asymmetric 51.7° grain boundary (6 -8 5)/(2 0 -1) (Σ25) in fcc Rh
functional: DFT (PBEsol)
remark: not checked against measurements
grain boundary energy: 1.68 J m-2

bare Mo(110), bis(tert-butylimido)bis(dimethylamido)molybdenum adsorbed on a full inhibitor layer of ethanol (bound by EtOH → C2H5O* + ½ H2; 5.9 per nm²), 1.54 nm² cell
functional: transition-state theory on r2SCAN+rVV10
remark: not checked against measurements; with estimated vibrations
150 °C rate constant for desorption as the intact molecule, as log10(k/s⁻¹): 11.9

F-terminated m-HfO$_2$($\bar{1}$11) (18.3 F nm⁻²), O atom (bonded to C, and to Hf of the surface) of intact adsorbed HCOOH, at a coverage of 0.76/nm²
functional: r2SCAN on r2SCAN+rVV10 geometries
remark: the surface is metastable, as it has a lower form; a bond of the surface opens
initial-state Bader charge of O (no core hole): -1.24 e
Bader charge of O with the core hole (hole charge included): -0.71 e
screening electrons gained by the adsorbate with the core hole (Bader count, which overstates charge transfer): 0.16

a-Si$_3$N$_4$ with 4.3 NH$_2$/nm² and 4.3 NH/nm², reaction [C5H9O2]* + MoCl5 → Cl* + [C5H9O2]MoCl4 at a full inhibitor layer of pivalic acid (bound by tBuCOOH + NH2* → C5H9O2* + NH3; 3.4 per nm²), less one molecule per cell,, supercell area of 1.16 nm²
functional: HSE06-D3(BJ)//r2SCAN+rVV10
remark: not checked against measurements; its edge-sharing tetrahedra may be unusually reactive; its electronic state is in doubt; one patch of a glass that a learned potential made; the slab has a lower form
transition-state energy relative to the separated reactants: 1.95 eV
energy barrier with respect to the adsorbed state: 3.15 eV

Al$_2$O$_3$ (R$\bar{3}$c, No. 167), corundum phase, under uniaxial tensile stress in the [0001] direction
functional: HSE06 on r2SCAN geometries
remark: past the first instability in r2SCAN; on a coarse k-mesh that may miss the band edges
band-gap energy at the highest point of the r2SCAN stress–strain curve: 4.61 eV

p-OSG (SiCOH) with 2 CH3 per 3 Si (cell composition Si$_{27}$C$_{18}$O$_{45}$H$_{54}$), reaction Si-O + HCl → Si-Cl + H-O of one molecule with one Si-O bond, arithmetic mean across 3 typical bonds
functional: r2SCAN on r2SCAN+rVV10 geometries
remark: barely checked against measurements; the glass is a bond-switching model; probably about 0.2 eV too low, to judge by coupled cluster on molecules
energy of the activated complex relative to the free gas and the bare glass: 1.40 eV
E$_{act}$ with respect to the molecule's most favorable state next to the bond: 1.64 eV

perovskite-phase CaZrO$_3$, biaxially strained (001) film, ε = +2%, space group P21/m
functional: DFT (PBEsol)
remark: not checked against measurements
lowest Γ-point optical phonon frequency (20-atom cell, no LO-TO splitting): 58 cm-1
ω$_{max}$(Γ) (optical modes, 20-atom cell, no LO-TO splitting): 744 cm-1

4H-SiC (P63mc), Be on Si's site next to interstitial H, on the quasi-cubic site of Si, net spin 1 μB at charge 0 and 0 μB at charge -1, in a metastable form at charge -1
functional: HSE06 hybrid DFT
remark: from an extrapolated curve; such values missed their lab check
reorganization energy in charge state 0, from the optimized geometry of charge state -1: 0.25 eV
Huang–Rhys factor for lattice relaxation after the charge-state change -1 → 0, evaluated in charge state 0: 4.1